* interstitial O in amorphous InGaZnO4 of low density (4.75 g/cm³), at a site where it rests at charge 0 as a peroxide ion, with O bonded to Ga at 1.90 Å, In at 2.28 Å, and O bonded to Zn at 2.15 Å, In at 2.25 Å, In at 2.26 Å: r2SCAN meta-GGA (remark: a learned potential made the glass; not checked against measurements, and a related check on crystals missed; one site in one model; includes a lasting rearrangement of the glass) ε(0/2-) − Ev 0.29 eV
* reaction Ir(MeCp)(cod)* → Ir(cyclo[C(CH2)CHCHCHCH])(cod)* + H* on Ir(211) precovered with 7.7 CO per nm², 1.82 nm² cell, cod: 1,5-cyclooctadiene: optB88-vdW//rev-vdW-DF2 (remark: the same calculation in rev-vdW-DF2 missed its lab check on clean surfaces' barriers) intrinsic activation energy of the surface step, from the adsorbed reactant 0.51 eV
* cubic boron arsenide, Ni diffusing interstitially, path: the lowest for long-range travel, charge 0: r2SCAN meta-GGA (remark: not checked against measurements) Em(ΔV/V0 = -1.5%, hydrostatic strain) 1.084 eV, Em(ΔV/V0 = +1.5%, hydrostatic strain) 1.054 eV, lowest migration barrier over all orientations under -2% biaxial strain in the (001) plane 1.082 eV, lowest migration barrier over all orientations under +2% biaxial strain in the (001) plane 1.021 eV, lowest migration barrier over all orientations with uniaxial stress along [110] giving -1% strain 1.061 eV, lowest migration barrier over all orientations with uniaxial stress along [110] giving +1% strain 1.045 eV
* Al2SbAs (space group P-4m2), La on Al's site, an ordered alloy, with the pure elements as reservoirs: rev-vdW-DF2 with HSE06 band edges (remark: not converged with the cell's size; not checked against measurements) formation energy (EF = Eg/2) 0.11 eV, preferred defect charge q with the electron chemical potential at mid-gap 0.00 e
* SiO₂/Si(001) (biaxial strain: 1.5%, compressive), Si atom (bonded to 3 Si at 2.34 to 2.40 Å; 3.5 Å from the defect's centre; 7.6 Å into the Si from the interface) at a Si vacancy (charge -2; 7.7 Å into the Si from the interface) in a stack: HSE06 ΔSCF (remark: atoms' shifts narrowly missed their lab check; one small model of the interface; the frozen core made Si's shifts 12% too large in test molecules) Si 2p CLS vs. the same atom with the defect absent -1.07 eV
* In-Ga-Zn oxide (amorphous, 3:2:1 metal atomic ratio), In atom (neighbours O at 2.10, 2.10, 2.15, 2.17 and 2.43 Å; H at 1.87 Å; nearest metal In at 3.12 Å; 1.87 Å from the defect) at an O vacancy holding one H (charge -1; as H on metal; the missing O was bonded to 3 In; nearest metals In at 1.9 Å, In at 2.0 Å, In at 2.4 Å, In at 3.0 Å and Ga at 3.5 Å): HSE06 ΔSCF on r2SCAN geometries (remark: not checked against measurements; a learned potential made the glass; metals trap two of the electrons, and in HSE06 such forms are almost never as stable as charge +1; without the cell's charged background, about 0.2 eV higher per unit of positive charge) In 3d core-level binding energy shift relative to the In average in the defect-free film -0.40 eV
* NH2 adsorbed on Si(111), with one OH on each top Si atom, coverage 0.87 per nm², intact: rev-vdW-DF2//r2SCAN+rVV10 (remark: not checked against measurements; an idealized termination) energy of adsorption, negative when adsorption is favorable -2.00 eV
* WO₃ glass, reaction W-O + H2O → W-OH + H-O of one molecule with one W-O bond, in the final state of the reaction at W in 6-fold O coordination, cleaving a typical 1.94 Å bond to O that linked 2 W at an angle of 121°: r2SCAN+rVV10 (remark: a learned potential made the glass; other bonds change too; its cells are open ones, with large voids) attacked-W Bader charge 3.05 e, partial charge (Bader) on the leaving O -1.16 e, Bader effective charge of the O atom originating from the molecule -1.12 e, AIM charge on the hydrogen atom being transferred 0.69 e
* amorphous In-Ga-Zn oxide (In:Ga:Zn = 5:1:6), O atom (bonded to 4 Zn; 2.78 Å from the defect) at an O vacancy holding two H (charge 0; as two H on metals; the missing O was bonded to 1 In and 2 Zn; nearest metals Zn at 1.9 Å, In at 2.1 Å, Zn at 2.1 Å, Zn at 2.8 Å and Zn at 3.0 Å): r2SCAN meta-GGA (remark: such values missed their lab check; a learned potential made the glass; includes a lasting rearrangement of the glass) NQCC C_Q for ¹⁷O -2.06 MHz, asymmetry parameter η of the electric field gradient tensor 0.73
* (V_N + F) complex near the h-BN/monolayer-MoS₂ interface, 1.8 Å into the h-BN from interface 1: TASK (remark: one site in one model; includes a wider rearrangement of the stack; its depth differs with its charge; the same calculation in HSE06 missed its lab check) CTL (+2/0) referenced to the VBM of single-layer MoS₂ 1.18 eV
* Pd substituting for one Al atom at a depth of 4.4 Å in Al/Ir-terminated IrAl(110): BEEF-vdW on rescaled rev-vdW-DF2 geometries (remark: the same calculation in rev-vdW-DF2 missed its lab check on pure metals) substitution energy of Pd for Al relative to bulk Pd and bulk Al 3.07 eV
* C₂H₆ on hydroxylated rutile SnO₂(110) (4.7 terminal OH, 4.7 bridging OH per nm²), molecular adsorption, coverage 0.78 nm⁻²: r2SCAN+rVV10 (remark: not checked against measurements; depends on the slab's thickness) energy of adsorption, negative when adsorption is favorable -0.26 eV
* monoclinic HfO₂(001) after amination, bearing bridging NH₂ at 3.8 nm⁻² and bridging OH at 3.8 nm⁻², band of the rock of CH3 bonded to Si (the 3rd highest in wavenumber of 3 such; one mode per cell) at the reacting site after the step N-H* + SiMe3(NMe2) → N-SiMe3* + HNMe2, cell area 1.1 nm²: DFT (PBEsol) (remark: such values missed their lab check in r2SCAN+rVV10; the product may have lower forms) harmonic frequency 637 cm⁻¹
* H_i in a-In-Al-Zn-O (In:Al:Zn = 3:1:2), structure 4, 154 atoms per cell: HSE06 (relaxed in HSE06) (remark: a learned potential made the glass; the activation energy is too high, to judge by measurements on In-Ga-Zn oxides) long-range diffusion barrier relative to the most stable site, q = +1 1.43 eV
* MgO (magnesium oxide), Fe_Mg defect, spin state with total moment 4 μB for defect charge 0 and 3 μB for defect charge -1: DD-r2SCAN (remark: such barriers missed their lab check, and real ones can be far lower) electron capture barrier Eb (classical, CCD, initial charge state q = 0) 0.00 eV, Marcus barrier height for electron trapping at the defect with charge 0 0.00 eV
* bare Ni(111) surface, ordered monolayer of the thiol C18H38S (R-SH → RS* + ½ H2, R = octadecyl), 5.5 molecules/nm², 2 per cell: rev-vdW-DF2 n(gauche) for the tail bonds 0 per cell, mean molecule–substrate bond count 3 per molecule, average length of the bonds between the molecule's sulfur and surface nickel 2.29 angstrom